Simulation summary

## LuCu₄In in #216
r²SCAN results
D(E) averaged from about 0.2 eV below to about 0.2 eV above EF: 0.101 states/eV per atom

## MgY2ScN in P4/mmm
r²SCAN+D3(BJ)-ATM results
D(E) averaged from about 0.2 eV below to about 0.2 eV above EF: 0.571 states/eV per atom